Computed values

rev-vdW-DF2 gives the reaction SiH4* + Cl* → SiH3* + HCl* on Si-terminated tetragonal MoSi2(112) precovered with 8.1 Cl per nm² (1.24 nm² cell) (remark: the layer has a lower arrangement that the search missed; the barrier may be too high, as the path starts above the reactants' lowest state; the surface itself rearranges; the layer rearranges into a higher form than its reference, and a lower one may exist; may include a further rebuilding of the surface) a breaking Si-H bond distance at the TS of 1.82 Å, a hydrogen-chlorine distance in the activated complex (bond being formed) of 1.63 Å, a modulus of the imaginary harmonic frequency of the transition structure on a rigid slab of 801 cm^-1, a transition-state net Bader charge of the adsorbate of -0.19 e and a ZPE correction to Ea,fwd of -0.09 eV.
HSE06-D3(BJ)//r²SCAN+rVV10 gives the ligand transfer F* + SiCl(CH3)3 → Cl* + SiF(CH3)3, which hands Cl to a top Li atom (originally bonded to 5 F) on LiF (100) (1.18 nm² cell) (remark: r2SCAN+rVV10 missed its lab check on barriers; the product has a lower form) an effective barrier including desorption, defined as the largest rise from any state to a later state of 2.06 eV.
r²SCAN on r²SCAN+rVV10 geometries predicts that reacted SiH3Cl (split into SiH3 (on O) and Cl (on Hf)) on bare monoclinic HfO2(-111) (coverage 0.76 per nm²) (remark: other products may be lower) has an E_vac(with adsorbate) − E_vac(without adsorbate) of 0.07 eV.
BEEF-vdW on rev-vdW-DF2 geometries predicts that an ordered monolayer of the carboxylic acid C12H24O3 (R-COOH → RCOO* + ½ H2, R = 11-hydroxyundecyl) on clean Rh(111) (4.02 molecules per nm², 1 per cell) (remark: not checked against measurements) has an energy change per molecule on reaction of the gas with the uncoated surface (negative if energy is released) of -1.36 eV and a bare-substrate work function of 5.36 eV.
RPBE on r²SCAN geometries predicts that an extra Hf atom in amorphous NbN (relaxed from the largest voids, mean over sites) (remark: the same calculation in r2SCAN missed its lab check; a learned potential made the glass; other atoms move most in some hops; some hops don't start from their lowest state; single hops understate the barrier to diffusion) has a min Em (single hop) of 2.07 eV and a solution energy at the transition state of the lowest-barrier hop (bulk Hf reference) of 0.79 eV.
rev-vdW-DF2 gives an ordered monolayer of the phosphonic acid C11H26NO3P (R-PO(OH)2 → RPO3H* + ½ H2, R = 11-aminoundecyl) on clean Mo(110) (4.09 molecules per nm², 2 per cell) a N_gauche in the tails of 0 per cell, a mean count of surface attachment bonds of 3.5 per molecule and an average O(molecule)–Mo(surface) bond distance of 2.33 Å.
RPBE//r²SCAN+rVV10 predicts that the reaction N-H* + Ir(acac)3 → N-Ir(acac)2* + Hacac (first ligand exchange) on NH₂/NH-terminated β-Si₃N₄(0001) (6.0 NH₂ nm⁻², 6.0 NH nm⁻²) (1.50 nm² cell) (remark: r2SCAN+rVV10 missed its lab check on barriers) has a kinetic barrier, largest minimum-to-TS energy rise of 2.72 eV and an Ea,rev (largest minimum-to-saddle rise) of 0.71 eV.
DD-PBE0 on HSE06 geometries gives Nb on Zr's site next to a vacancy of O in monoclinic ZrO2 (P21/c) (charge 0, spin 1/2, on the O site with 4 Zr at a mean 2.21 Å, about C1 symmetry, nucleus: Zr with 7 O at 2.05 to 2.28 Å, 3.41 Å from the atom with the most spin) (remark: not checked against measurements) a quadrupole interaction constant eQV_zz/h for zirconium-91 of -23.5 MHz.
RPBE gives sigma-5 (310)[001] symmetric tilt grain boundary in fcc Cu with Br impurity (one solute atom per 0.81 nm²) (remark: only its sign in r2SCAN was checked against measurements) a change in Griffith work of interfacial separation per solute atom (Rice-Wang, negative if embrittling), solute kept at the site where cleavage finds it of -2.87 eV.
harmonic transition-state theory on r²SCAN+rVV10//rev-vdW-DF2 gives the reaction Al(CH3)2Cl* → Al(CH3)Cl* + CH3* on Al-terminated γ-TiAl(110) precovered with 8.8 Cl per nm² (1.37 nm² cell) (remark: the same calculation in rev-vdW-DF2 missed its lab check on clean surfaces' barriers; the surface itself rearranges; the layer rearranges into a lower form than its reference; an adsorbed state may be short-lived; the layer has a lower arrangement that the search missed; the barrier may be far too high, as the path may not begin at the reactant's lowest pose; the saddle has no imaginary mode on a rigid slab; counts from the reactant's rearranged layer; the top may be too high, as its layer is in a higher form than the reactant's; the search may have missed a lower arrangement of the layer; may include a further rebuilding of the surface; the layer is metastable; the saddle is mainly another motion than the bond's breaking; the slab's lower magnetic state isn't used; may be too fast, as any rise to the separated fragments isn't counted) a 200 °C forward rate constant, log10(k/s⁻¹) of -6.9, a 300 °C forward rate constant, log10(k/s⁻¹) of -4.1 and a 400 °C forward rate constant, log10(k/s⁻¹) of -2.0.
r²SCAN+rVV10 gives an F atom (bonded to Ga of the surface) of reacted ClF3 (split into Cl (on As and In), F (on Ga), F (on In) and F (on Ga and In)) on clean In₀.₅Ga₀.₅As(110) slab (coverage 0.69 per nm²) (remark: the alloy is an ordered stand-in; other products may be lower) a distance from adsorbate F to the bonded surface Ga atom of 1.79 Å and a vertical distance above the highest heavy atom of the adsorbate-free surface of 0.4 Å.
harmonic transition-state theory on optB88-vdW//rev-vdW-DF2 predicts that the reaction N(CH3)3* → CH3N(CH2)CH3* + H* on Al/Ru-terminated RuAl(110) (remark: the same calculation in rev-vdW-DF2 missed its lab check on barriers) has a 200 °C forward rate constant, log10(k/s⁻¹) of 6.5, a 300 °C forward rate constant, log10(k/s⁻¹) of 7.6, a 400 °C forward rate constant, log10(k/s⁻¹) of 8.3, a lg(k_rev/s⁻¹) at 300 °C, site-normalised, unit coverages of 5.7 and a common logarithm of the reaction probability per molecule striking the surface from the gas at 300 °C of -0.2.
ωB97M-V/SMD//B3LYP-D4 predicts that HF/HCl attack on the Si–O bond of Si(NH₂)₃–OSiH₃ (SiON cluster model) in water (3 further explicit waters, etchant at 1 mol/L, its parts already together, associative path) (remark: this method missed its lab check; probably overstates the barrier, as another protonated group would leave first) has a gas-phase electronic term ΔE‡_gas of the Gibbs energy of activation at 25 °C of 48.1 kJ mol⁻¹, a continuum solvation contribution to the Gibbs energy of activation at 25 °C of 64.9 kJ mol⁻¹, a zero-point correction to the Gibbs free energy barrier at 25 °C of -15.0 kJ mol⁻¹, a thermal enthalpy contribution to the Gibbs free energy of activation at 25 °C of -3.6 kJ mol⁻¹ and a −TΔS contribution to ΔG‡ at 25 °C of 7.7 kJ mol⁻¹.
r²SCAN+rVV10 predicts that a single Ge adatom on Si(100)-(2×1), with one Cl on each dimer atom (remark: a lower site may have been missed; may depend on the cell and k-mesh) has a shortest distance to an Cl atom at the transition state of the lowest-barrier hop of 2.48 Å, a hTS of the easiest hop (zero at the clean surface's outermost atom) of 1.30 Å, a q_Bader at the saddle point of the easiest hop of 0.63 e and a magnitude of the adatom's Hirshfeld magnetic moment (spin only) at the easiest hop's transition state of 0.84 Bohr magnetons.
HSE06 hybrid DFT gives cobalt incorporated on the lanthanum sublattice (Co(La)) in hexagonal lanthanum sesquioxide (P3̄m1) (charge -1, spin 3/2, about C3v symmetry, nucleus: O with 1 Co at 2.08 Å and 4 La at 2.33 to 3.24 Å, 2.08 Å from the atom with the most spin) a smallest-magnitude principal value of the ¹⁷O hyperfine tensor of -8.49 MHz, a ¹⁷O HFC principal value Aii (second largest in magnitude) of -8.49 MHz, an oxygen-17 hyperfine interaction tensor eigenvalue farthest from zero of -17.0 MHz and an A_iso^core(¹⁷O) of 2.30 MHz.
r²SCAN+rVV10 predicts that initially bare InP(110), after adsorbing 12.2 Br per nm² (1.47 nm² cell) (remark: a rebuilt layer, which a real surface needn't reach) has a total number of ruptured back bonds in the cell of 21.
RPBE on rescaled r²SCAN geometries gives a suspended (110)-oriented film, 1.25 nm in thickness, of cubic OsSi (osmium monosilicide) (Pm3̄m) (6 atomic layers, 300 K, current along [001]) (remark: not checked against measurements) a ballistic conductance per unit width for a Fermi level shift of -0.2 eV of 11.2 G₀/nm, a ballistic conductance per unit width for a Fermi level shift of -0.1 eV of 10.9 G₀/nm, a ballistic conductance per unit width for a Fermi level shift of +0.1 eV of 10.4 G₀/nm and a ballistic conductance per unit width for a Fermi level shift of +0.2 eV of 10.1 G₀/nm.
r²SCAN on r²SCAN+rVV10 geometries gives one H2 molecule in amorphous GeSe2 (at one cell's bottleneck, centred 2.59 Å from the nearest atom of the undisturbed glass, closest contact H to Se 2.77 Å) (remark: not checked against measurements; a learned potential made the glass) a gas permeation barrier, taken as the maximum insertion energy along the easiest path through the glass with respect to the free gas of 0.38 eV and a migration barrier from the lowest-energy site to the highest saddle point on the most favorable path through the glass of 0.42 eV.
r2SCAN meta-GGA predicts that Ta on the Al site at the coincidence interface between RuAl(110) and Ti-terminated TiN(111) (substituting on the most compressed Al site, one solute atom per 1.64 nm², matched at 13:21 surface cells, rotated by 11.3°, TiN strained by 1.7% and -1.2%) (remark: not checked against measurements; an idealized interface, with no sites tried inside the TiN) has a segregation energy relative to a substitutional site in bulk RuAl (negative = favorable segregation) of 0.33 eV.
r2SCAN meta-GGA predicts that an O atom (bonded to 3 In and 1 Ga; 2.65 Å from the defect) at interstitial H (charge -1; as a hydroxyl; nearest metals In at 2.4 Å, In at 2.6 Å, In at 2.8 Å, In at 2.8 Å and In at 3.5 Å) in In-Ga-O in the amorphous phase (In:Ga at. ratio 3:1) (remark: such values missed their lab check; a learned potential made the glass; it may ionize in a larger cell; metals trap two of the electrons, and in HSE06 such forms are almost never as stable as charge +1; includes a lasting rearrangement of the glass) has a ¹⁷O quadrupolar coupling constant C_Q of 2.52 MHz and an EFG tensor asymmetry of 0.67.
HISS gives As on Si's site near the interface of SiO2 on Si0.75Ge0.25(001) strained to Si (1.2 Å into the amorphous SiO2 from interface 1, at a site bonded to 4 O, Fermi level at the VBM of Si0.75Ge0.25, against grey As and Si) (remark: one site in one model; includes a wider rearrangement of the stack; not checked against measurements) a ΔEf, charge state +1 of 5.33 eV and a ΔEf, charge state 0 of 5.78 eV.
DD-PBE0 on r²SCAN geometries gives an extra Ag atom in methyl-doped organosilicate glass (SiCOH) at one CH3 to three Si (charge 0, mean over cells' lowest sites) (remark: not checked against measurements; the glass is a bond-switching model) an incorporation energy relative to an isolated Ag atom of 0.14 eV.
r²SCAN+rVV10 predicts that a Pca2_1 Hf₀.₅Zr₀.₅O₂(001) ferroelectric capacitor with Nb(001) electrodes under short-circuit boundary conditions (8 cation planes thick, ordered alloy, bcc Nb strained to fit the film, abrupt single-domain model, polarization counted from cubic fluorite) (remark: the same calculation in HSE06 missed its lab check) has an electron Schottky barrier height with polarization pointing away from the interface of 1.39 eV, a conduction-band offset from the electrode Fermi level (P toward the interface) of 1.06 eV, a hole Schottky barrier height with polarization pointing away from the interface of 3.22 eV and a hole injection barrier at the electrode to which the polarization points of 3.54 eV.
r²SCAN+rVV10 gives a single Fe adatom at a square-microfacet (A-type) step on the Pd(111) surface (remark: the adatom is metastable, as it's lower once it enters or rearranges the surface; the slab's magnetism may be an artefact) a step attachment energy at the ascending step edge, relative to the terrace (negative if bound to the step) of -1.013 eV.